Simulation summary

## reaction Mo(PhMe)2(g) + 14 O2(g) → Mo(s) + 14 CO2(g) + 8 H2(g)
optB88-vdW//rev-vdW-DF2 results
remark: this method missed its lab check, putting depositions too far uphill
ΔEel for the reaction: -55.62 eV
reaction free energy ΔG(T = 200 °C, pi = 1 bar for each gas): -60.40 eV
reaction free energy ΔG(T = 300 °C, pi = 1 bar for each gas): -61.19 eV
reaction free energy ΔG(T = 400 °C, pi = 1 bar for each gas): -62.00 eV

## hydroxylated m-HfO2(-111) slab with 2.3 singly coordinated and 2.3 bridge-bonded OH groups per nm² of surface, F atom (in F4HMoO; bonded to Mo; one of 2 alike) of the adsorbed product of the step O-MoF5* + H2O → O-MoF4(OH)* + HF (earlier: MoF6 binds at O-H and loses F as HF), surface coverage 0.76 nm⁻²
PBEsol ΔSCF on r2SCAN+rVV10 geometries results
remark: not checked against measurements; the product may have lower forms
chemical shift ΔEb of the fluorine 1s binding energy relative to fluorine bonded to molybdenum in MoF6 vapour: -2.70 eV

## SiCl4 adsorbed on amorphous InGaZnO4 with 6.9 OH per nm², coverage 0.86 per nm², intact
rev-vdW-DF2//r2SCAN+rVV10 results
remark: not checked against measurements; one small patch, and a learned potential made the glass; the surface is metastable, as it has a lower form; at best metastable, as a reacted form is lower in r2SCAN+rVV10
energy of adsorption, negative when adsorption is favorable: -0.86 eV

## OH-terminated amorphous Al2O3 (7.2 OH nm⁻²), reaction C3H9OSi* + H2 → C3H10OSi + H* at a full inhibitor layer of chlorotrimethylsilane (bound by SiMe3Cl + H* → SiC3H9* + HCl; 2.7 per nm²), surface cell area 1.11 nm², p = 10 Pa
transition-state theory on rev-vdW-DF2//r2SCAN+rVV10 results
remark: r2SCAN+rVV10 missed its lab check on layers' densities and losses; one patch of a glass that a learned potential made; other bonds change too; the slab has a lower form
log10 of the net rate per site in s⁻¹ at 150 °C, ignoring competing reactions: -18.4
log10 of the net rate per site in s⁻¹ at 250 °C, ignoring competing reactions: -14.2
log10 of the net rate per site in s⁻¹ at 350 °C, ignoring competing reactions: -11.5
log10 of the net rate per site in s⁻¹ at 450 °C, ignoring competing reactions: -9.6

## gaseous MoCp(CO)(NO), name: carbonyl(cyclopentadienyl)(nitrosyl)molybdenum
binary-encounter-Bethe (BEB) theory on Hartree-Fock orbitals with an ωB97M-V threshold results
remark: not checked against measurements; its ionization threshold is unsure; Hartree-Fock's electronic state may differ from DFT's
electron-impact TICS at 8 eV: 0.181 Å²
electron-impact TICS at 10 eV: 1.01 Å²
electron-impact TICS at 12 eV: 2.35 Å²
electron-impact TICS at 15 eV: 4.23 Å²
electron-impact TICS at 20 eV: 7.97 Å²
electron-impact TICS at 30 eV: 14.2 Å²

## 4H-carborundum, carbon interstitial (C_i), net magnetization 0 μB (q = +2), 1 μB (q = +1)
DFT (r2SCAN) results
remark: such values missed their lab check
structural relaxation energy of the q = +2 state from the atomic positions of the q = +1 state: 0.48 eV
S (q = +2, from the q = +1 geometry): 7.5
effective vibrational quantum ħΩ at charge +2 along the generalized coordinate Q between charge states +2 and +1: 58 meV
structural relaxation energy of the q = +1 state from the atomic positions of the q = +2 state: 0.46 eV
S (q = +1, from the q = +2 geometry): 6.9
effective vibrational quantum ħΩ at charge +1 along the generalized coordinate Q between charge states +2 and +1: 60 meV

## [Fe(OH)3(H2O)3]⁰(aq), distorted octahedral, sextet
B3LYP-D4/C-PCM with no outer waters results
r(Fe-OH): 1.911 Å
distance between iron and the coordinated water oxygen: 2.269 Å

## Si(100)-(2×1), with one OH and one H on each dimer, and every OH on the same side of the row, C atom (in C4F5; bonded to 2 F and C; 1.1 Å above the adsorbate-free surface's top heavy atom) of reacted hexafluorobutadiene (split into C4F5 (on Si) and F (on Si)), coverage 0.85 per nm²
r2SCAN ΔSCF on r2SCAN+rVV10 geometries results
remark: its lab check passed, but had no case like this; other products may be lower; less sure, as electrons probably drifted into a level that the hole pulls down
C 1s BE (vs. E_vac of the adsorbate-free surface, one-point calibration to experiment): 293.64 eV

## loss of one Ge atom from Ge(NH2) to give NH2 in the gas phase
B2GP-PLYP-D3(BJ)//ωB97X-D3(BJ) results
remark: not checked against measurements; an atom's spin-orbit lowering may be too small
bond strength (BDE, 0 K): 3.64 eV

## short-circuited SrRuO3/BaTiO3/SrRuO3 (001) capacitor with a tetragonal P4mm film and RuO2-terminated electrodes, 17 cation planes thick, ending in BaO, cubic perovskite SrRuO3 strained to fit the film, abrupt single-domain model, with Sr in place of all the outermost cations at its top interface, polarized toward the top interface
TASK on r2SCAN+rVV10 geometries results
remark: not checked against measurements; sensitive to spin
out-of-plane electric field in the film (negative when opposite to the polarization): -2.6 MV/cm

## surface reaction SiHCl* → SiH* + Cl* on the Si-terminated IrSi(011) surface (axes b < a < c)
r2SCAN+rVV10//rev-vdW-DF2 results
remark: not checked against measurements
reaction energy at infinite separation of the adsorbed species: -0.04 eV

## gas-phase dissociative electron attachment e⁻ + GaMeI → GaI + CH3⁻
r2SCAN-D4//ωB97X-D3(BJ) results
remark: not checked against measurements
thermodynamic energy threshold E_thr at 0 K: 1.08 eV

## H-terminated Si(001)-(2×1) except at the reaction site, reaction Si2H6(g) → SiH3* + SiH3* (dissociative adsorption) at the two atoms of one dimer (bare Ge and bare Ge), 2.36 nm² simulation cell
HSE06-D3(BJ)//r2SCAN+rVV10 results
remark: not checked against measurements
E_ads of the unreacted molecule (negative = bound): -0.58 eV
reaction energy from separated reactants to product: -2.44 eV

## RuAl in Pm-3m, Cr on Ru's site at the antiphase boundary on (110), with a shift of 1/2[1-11], after sliding sideways from the ideal structure
DFT (r2SCAN) results
remark: not checked against measurements
segregation energy at the site closest to the fault plane (negative = bound): 0.085 eV
ΔE_seg (most favorable site near the fault, negative = segregation favored): -0.041 eV

## an extra La atom in amorphous SiO2 with one OH group to six Si, mean over cells' lowest sites
DD-PBE0 on r2SCAN geometries results
remark: not checked against measurements; the glass is a bond-switching model
E(+3/+1) - E_VBM: 4.58 eV

## amorphous indium-zinc oxide (1:1 In:Zn), O atom (bonded to 1 In and 4 Zn; 3.71 Å from the defect) at interstitial H (charge -1; as H on metal; nearest metals Zn at 1.7 Å, Zn at 1.8 Å, In at 2.8 Å, Zn at 2.9 Å and Zn at 3.1 Å)
DFT (r2SCAN) results
remark: not checked against measurements; a learned potential made the glass; usually not the lowest form at this charge; without the cell's charged background, about 0.2 eV higher per unit of positive charge; with the core hole its sign may differ
initial-state oxygen 1s core-electron binding energy minus its mean value in the film without defects: -0.39 eV
initial-state chemical shift of the O 1s XPS binding energy from the same atom's defect-free value: -0.02 eV

## the gas-phase dissociative electron attachment e⁻ + GaH(NH2)2 → GaH(NH2) + NH2⁻
B2GP-PLYP-D3(BJ)//ωB97X-D3(BJ) results
remark: not checked against measurements
thermodynamic energy threshold E_thr at 0 K: 3.23 eV

## bare (100)-oriented TiN surface, ordered monolayer of the phosphonic acid C18H39O3P (R-PO(OH)2 → RPO3* + H2, R = octadecyl), 3.2 molecules/nm², 2 per cell
optB88-vdW on rev-vdW-DF2 geometries results
remark: this kind of calculation missed its lab check; such changes were mostly too negative; noisy by about 0.05 eV
ΔΦ: 0.76 eV

## polar orthorhombic (Pca21) HfO2 with Y on 3.12% of the cation sites and Nb on 3.12% of the cation sites, stress-free, one quasi-random Hf30YNbO64 cell, single domain, axis 1 the long one and 3 along the polarization as counted from fluorite
r2SCAN+rVV10 results
remark: not checked against measurements
piezoelectric tensor component e33: -1.42 C/m²
piezoelectric tensor component e31: -1.68 C/m²
piezoelectric tensor component e32: -1.49 C/m²
piezoelectric tensor component e15: -0.24 C/m²
piezoelectric tensor component e24: 0.67 C/m²

## gaseous Hf(MeCp)2(OMe), name: methoxobis(methylcyclopentadienyl)hafnium
PBE0-D3(BJ)//ωB97X-D3(BJ) results
remark: not checked against measurements
IP_vert: 5.35 eV
adiabatic IP: 5.28 eV

## gas-phase reaction SiMe3(NiPr2) → SiHMe3 + iPrN=CMe2
CCSD(T)//PBE0-D3(BJ) results
remark: not checked against measurements
one-step enthalpic barrier at 298 K: 323.5 kJ/mol

## gas-phase dissociative ionization e⁻ + GaH2(OMe) → GaH(OMe)⁺ + H + 2 e⁻
B2GP-PLYP-D3(BJ)//ωB97X-D3(BJ) results
remark: not checked against measurements
thermodynamic energy threshold E_thr at 0 K: 10.31 eV

## β-Ga2O3 in C2/m, Mn on Ga's site, in its lowest form at each charge
hybrid DFT (HSE06) results
remark: not checked against measurements
relaxation volume for q = +1, EF at the VBM: -3.0 Å3
relaxation volume ΔV_rel of the +1 charge state, Fermi energy at the conduction band edge: 4.4 Å3

## conversion of adsorbed CH3CHO and adsorbed oxygen into adsorbed CH3CO and adsorbed OH on W(110)
RPBE//rev-vdW-DF2 results
remark: not checked against measurements
reaction energy at infinite separation of the adsorbed species: 0.63 eV

## hexagonal yttrium nickel boride (Y3Ni7B2) in P6_3/mmc, at the r2SCAN equilibrium geometry
DFT (r2SCAN) results
ballistic conductance per unit area across the (0001) plane: 0.398 ×10¹⁵ S/m²
ballistic conductance per unit area across the (10-10) plane: 0.360 ×10¹⁵ S/m²
ballistic conductance per unit area across the (11-20) plane: 0.362 ×10¹⁵ S/m²
ballistic conductance per unit area across the (10-11) plane: 0.374 ×10¹⁵ S/m²

## gas-phase ligand exchange Cu(Me-amd) + AlCl3 → CuCl + Al(Me-amd)Cl2, Me-amd: N,N'-dimethylacetamidinate
ωB97M-V//ωB97X-D3(BJ) results
κ_Eck at 100 °C for the highest-lying TS: 1
κ_Eck at 200 °C for the highest-lying TS: 1
κ_Eck at 300 °C for the highest-lying TS: 1
κ_Eck at 400 °C for the highest-lying TS: 1

## gas-phase dissociation GeHMe2Cl⁺ → GeHMeCl⁺ + CH3
ωB97M-V//ωB97X-D3(BJ) results
remark: not checked against measurements
ΔE of dissociation at 0 K: 0.94 eV

## MoSi2 film grown by thermal ALD from successive MoOCl4, Si2Cl6 and H2 exposures, in that order, on Si-terminated tetragonal-phase MoSi2(112), doses: 10 Pa for 2 s then 100 Pa for 10 s then 100 Pa for 10 s, with 5 s purges
a mean-field microkinetic model on optB88-vdW//rev-vdW-DF2 (worse than guessing on published processes) results
remark: this model missed its lab check; some by-products' volatility is assumed; saturation is unsure, as dense layers rebuild the surface; no growth of MoSi2, with solid SiO2 favoured; that may be false, as this functional puts deposition too far uphill; not yet steady
net per-cycle Mo growth at 300 °C: 0.00 atoms/nm²
net per-cycle Si growth at 300 °C: -0.014 atoms/nm²

## cubic aluminium (Al) in Fm-3m, (465) surface, stepped surface with (111) terraces, unreconstructed
LDA on rescaled PBEsol geometries results
remark: not checked against measurements
electron work function: 4.27 eV
lab value: Al (Fm-3m): work function 4.2 eV (approximate)

## interstitial Mg atom in a-SiO2 with an OH:Si ratio of 1:6, charge state 0, ground-state site in each structural model, averaged over models
DFT (r2SCAN) results
remark: not checked against measurements; the glass is a bond-switching model
insertion energy relative to bulk Mg: -0.80 eV
solution energy relative to a free magnesium atom: -2.51 eV

## amorphous Si3N4 with 4.3 NH2 and 4.3 NH per nm², carrying the product of Mo(CO)6 → Mo(CO)5* + CO, reaction Mo(CO)5* + H2 → Mo(CO)5(H2) (which leaves the surface), surface cell area 1.16 nm², p = 10 Pa
transition-state theory on ωB97M-V//r2SCAN+rVV10 results
remark: not checked against measurements; its edge-sharing tetrahedra may be unusually reactive; one patch of a glass that a learned potential made; the slab has a lower form
log10 of the net rate per site in s⁻¹ at 150 °C, ignoring competing reactions: -7.4
log10 of the net rate per site in s⁻¹ at 250 °C, ignoring competing reactions: -5.3
log10 of the net rate per site in s⁻¹ at 350 °C, ignoring competing reactions: -3.8
log10 of the net rate per site in s⁻¹ at 450 °C, ignoring competing reactions: -2.7

## methyl-functionalized amorphous SiO2 (model of SiOCH) with 2.8 Si-CH3/nm² and 1.4 OH/nm², reaction benzaldehyde → C7H6O(CH3)* (in which the surface's Si-C bond parts, with what it took from the surface in brackets), 1.45 nm² periodic slab model
ωB97M-V//r2SCAN+rVV10 results
remark: not checked against measurements; one patch of a glass that a learned potential made; the slab may have a lower form
reaction energy to the adsorbed products, relative to the separated reactants: -1.80 eV